Q: What does r2SCAN+rVV10 with HSE06 band edges give for tetragonal GeO2(100) deposited on SrCuAs(10-10)?
A: The valence offset (film less substrate) is -4.54 eV and the conduction offset (film less substrate) is -1.31 eV.

Task: estimate the r2SCAN+rVV10 result for the Li(111)/SiC2N4(111) interface.
Answer: shortest distance across 1.98 Å

Task: estimate the r2SCAN+rVV10 result for the Ta2Te3(20-1)/CoSn2(110) interface.
Answer: work of separation 0.477 J/m², shortest distance across 2.84 Å and contact potential 0.306 eV

Q: What does r2SCAN with HSE06 band edges give for the Sr/Ge(100) metal-semiconductor junction?
A: The electron barrier is 0.107 eV and the hole barrier is 0.546 eV.

Task: estimate the r2SCAN+rVV10 with HSE06 band edges result for P-3m1 CaMg2Bi2(0001) on Fm-3m Cs2ZrCl6(111).
Answer: valence offset (film less substrate) 5.01 eV and conduction offset (film less substrate) 0.656 eV

Q: What does r2SCAN+rVV10 give for the Co2Si(101)/PbSe(111) interface (remark: this method failed a lab check: work of separation)?
A: The work of separation is 1.73 J/m².

Q: What does r2SCAN+rVV10 with HSE06 band edges give for Pm-3m BaSnO3(110) on P-4m2 InGaAs2(100) [zincblende (110)], fit 2?
A: The valence offset (film less substrate) is -3.17 eV and the conduction offset (film less substrate) is -1.14 eV.

Q: What does r2SCAN+rVV10 give for the ZrTe3(001)/Bi2Te3(0001) interface, coincidence cell 2?
A: The shortest distance across is 3.88 Å and the interface dipole is -0.0797 eV.

Q: What does r2SCAN+rVV10 with HSE06 band edges give for LaAsTe(001) deposited on WSe2(0001)?
A: The valence offset (film less substrate) is 1.04 eV and the conduction offset (film less substrate) is 0.0752 eV.

Task: estimate the r2SCAN+rVV10 with HSE06 band edges result for Ba2ZnN2(110) deposited on AlSb(110).
Answer: valence offset (film less substrate) -0.406 eV and conduction offset (film less substrate) -0.777 eV

Task: estimate the r2SCAN+rVV10 with HSE06 band edges result for CuAu(101) on Sc2Si2O7(111) (thortveitite structure).
Answer: electron barrier 2.26 eV

Q: What does r2SCAN+rVV10 give for the TiSi2(111) (Fddd)/KMgF3(100) interface?
A: The shortest distance across is 1.76 Å and the interface dipole is 1.97 eV.

Q: What does r2SCAN+rVV10 give for the Zn2PN3(100)/LaGaO3(110) interface?
A: The work of separation is 1.52 J/m², the shortest distance across is 1.98 Å and the interface dipole is 1.37 eV.

Q: What does HSE06 with spin-orbit coupling where it matters, at 300 K give for anti-Ruddlesden–Popper As2Ca4O (space group I4/mmm, no. 139)?
A: The density-of-states mass of the holes in HSE06 is 0.77 mₑ.

Task: estimate the r2SCAN+rVV10 result for Fm-3m Al(111) on I41/a SrMoO4(112), fit 3 (remark: this method failed a lab check: work of separation).
Answer: work of separation 0.661 J/m²

Q: What does r2SCAN+rVV10 give for R-3m RbLaS2(10-14) on P-4m2 Si3Ge(110) [diamond structure (100)], fit 2?
A: The shortest distance across is 2.16 Å and the interface dipole is -2.07 eV.

Task: estimate the r2SCAN+rVV10 result for the TaS2(0001)/La2SiO5(010) interface (remark: this method failed a lab check: work of separation).
Answer: work of separation 0.457 J/m²

Q: What does r2SCAN meta-GGA give for MgZrO3 (space group R-3)?
A: The shear modulus is 77 GPa and the Young's modulus is 198 GPa.

Q: What does r2SCAN+rVV10 give for the Hf(0001)/CuAl2(110) interface?
A: The work of separation is 3.44 J/m², the shortest distance across is 2.70 Å and the contact potential is 0.151 eV.

Q: What does r2SCAN+rVV10 give for the RbErS2(10-14)/BaSnO3(110) interface?
A: The work of separation is 0.846 J/m², the shortest distance across is 2.21 Å and the interface dipole is -0.114 eV.

Task: estimate the r2SCAN+rVV10 with HSE06 band edges result for LiTaO3(11-20) deposited on TiO2(100) (P42/mnm).
Answer: valence offset (film less substrate) -0.983 eV and conduction offset (film less substrate) 0.886 eV

Q: What does r2SCAN meta-GGA give for Ge3Ti3V2 (space group P63/mcm, no. 193)?
A: The density is 6.35 g/cm³, the energy above competing phases is -29 meV/atom, the cohesive energy is 5.06 eV/atom and the states at Fermi level is 0.43 per eV per atom.

Q: What does r2SCAN+rVV10 give for Br8Na6Zn (space group Fm-3m, no. 225)?
A: The energy of formation is -1.62 eV per atom.

Q: What does r2SCAN+rVV10 give for the CaO2(001)/GeS(100) interface?
A: The work of separation is 0.825 J/m², the shortest distance across is 1.69 Å and the interface dipole is 0.171 eV.

Task: estimate the r2SCAN+rVV10 with HSE06 band edges result for AlP(110) deposited on BaSrTi2O6(100) [perovskite (110)].
Answer: valence offset (film less substrate) 2.81 eV and conduction offset (film less substrate) 1.77 eV

Task: estimate the r2SCAN+rVV10 with HSE06 band edges result for RbLaSe2(0001) deposited on trigonal Pr2O3(01-11), coincidence cell 2 (remark: 4f levels left out).
Answer: valence offset (film less substrate) 2.94 eV and conduction offset (film less substrate) 0.610 eV

Task: estimate the r2SCAN+rVV10 result for the interface between Tl(0001) and thortveitite-structured Sc2Si2O7(110).
Answer: spacing 2.70 Å

Q: What does r2SCAN+rVV10 give for R-3m Bi(01-15) on Pnma LaAsTe(101)?
A: The shortest distance across is 3.20 Å and the interface dipole is 0.0182 eV.

Task: estimate the r2SCAN+rVV10 result for the cubic ZrO2(110)/trigonal SiO2(01-11) interface, coincidence cell 2.
Answer: work of separation 1.88 J/m², shortest distance across 1.63 Å and interface dipole -1.68 eV

Q: What does r2SCAN+rVV10 give for the Pt3Si(110)/SnSe(100) (Pnma) interface?
A: The shortest distance across is 2.59 Å and the interface dipole is 1.29 eV.

Task: estimate the r2SCAN+rVV10 result for the Ca4As2O(101)/Mg3Sb2(0001) interface, coincidence cell 3.
Answer: work of separation 1.30 J/m², shortest distance across 2.61 Å and interface dipole -1.01 eV

Task: estimate the r2SCAN+rVV10 result for the interface between Ag(001) and C-terminated antiperovskite-structured Ti3AlC(001).
Answer: work of separation 1.99 J/m², work of adhesion (at most twice the metal's surface energy) 1.99 J/m², contact angle 57.8 degrees and spacing 2.11 Å